| compound | symmetry | case | method | remark | result |
|---|---|---|---|---|---|
| Ba2Mn2FeCoP4 | C222 | at 9 GPa | PET-OMAD-S (machine-learned potential) | - | lowest optical phonon at the zone centre (negative if imaginary) 118.9 cm⁻¹ |
| InGa6P7 | R3m | +1% biaxial strain parallel to (0001) | GFN1-xTB (tight binding) | - | volume 23.2 Å³ per atom |
| Bi2GaO4F | C2/m | - | TASK | - | calculated smallest direct gap 3.566 eV |
| AuSnAs | R3m | - | PET-MAD-S 1.6+D3(BJ) (machine-learned potential) | - | elastic constant C44 5.30 GPa; Poisson's ratio (Hill average) 0.353 |
| Ta2Pd3Ag | P4mm | - | DFT-PBEsol | without LO-TO splitting | highest zone-center phonon 207 cm⁻¹ |
| MnPt7 | Fm-3m | - | hybrid DFT (HSE06) | not the ground state | calculated band gap 0.00 eV |
| PbHg3S2Te2 | Amm2 | - | PET-OMAD-S (machine-learned potential) | - | bulk modulus 42 GPa |
| ordered Ga0.25Al0.75N | R-3m | -3% biaxial strain parallel to (0001) | DFT (r2SCAN) | - | volume 8.1 Å³ per atom |
| NbW2TiC4 | Cmm2 | - | hybrid DFT (HSE06) | - | volume 10.6 Å³ per atom |
| Hf2Ge | I4/mcm | - | hybrid DFT (HSE06) | - | lowest optical phonon at the zone centre (negative if imaginary) 80.72 cm⁻¹ |
| Rb2Ag2HfS4 | C222 | - | PET-OMat-S (machine-learned potential) | - | lowest optical phonon at the zone centre (negative if imaginary) 20.95 cm⁻¹ |
| HfTi2 | P6/mmm | - | DFT-PBEsol | without LO-TO splitting | highest zone-center phonon 181 cm⁻¹ |
| MoF2Cl2 | P2/c | P = 4.5 GPa | r²SCAN+rVV10 | - | lowest optical phonon at the zone centre (negative if imaginary) 85.08 cm⁻¹ |
| BaPd2Pt2Ag | Imm2 | - | DFT-PBEsol | - | lowest optical phonon at the zone centre (negative if imaginary) 43.54 cm⁻¹ |
| MgZnAl4O8 | R3m | - | DD-r²SCANH | - | calculated band gap 7.73 eV |
| InGa2Sb3 | Cmc21 | - | DFT (r2SCAN) | - | formation energy -0.21 eV per atom |